Crystal & Space group & Theory & Result \\
\hline
Fe4Ti2O9 & P1 & r2SCAN+U & mean Bader basin volume V_Bader of Fe 8.6 Å3; mean Bader basin volume V_Bader of Ti 7.0 Å3; mean Bader basin volume V_Bader of O 12.0 Å3 \\
TaWMo4 & Cmmm & r2SCAN & nearest-neighbour Mo–Mo distance 2.73 Å; first-neighbor distance r(Ta–Mo) 2.76 Å; first-neighbor distance r(W–Mo) 2.76 Å \\
VCrP & P-62m & r2SCAN & ρλ product along the least favorable axis 41.8 ×10⁻¹⁶ Ω m² \\
La6Ru2Zn & C2/m & r2SCAN & mean Bader basin volume V_Bader of La 29.4 Å3; mean Bader basin volume V_Bader of Ru 26.4 Å3; mean Bader basin volume V_Bader of Zn 35.4 Å3 \\
K2CoO2 & P21/c & r2SCAN+U & enthalpy of formation -1.36 eV per atom \\
PrBr2Cl & P21/m & r2SCAN+rVV10 & effective mass of electrons along the crystallographic b axis 1.1 m₀; electron m* at 10° relative to the a axis 1.1 m₀; effective mass of electrons at an angle of 10° to the normal of the ab plane 2.0 m₀ \\
Hf3V4P4 & Immm & r2SCAN & Re εr at 633 nm wavelength 1.5; optical dielectric constant (imaginary part, 633 nm) 22 \\
MgGa4O7 & C2/c & r2SCAN & electron effective mass 0.34 m₀ \\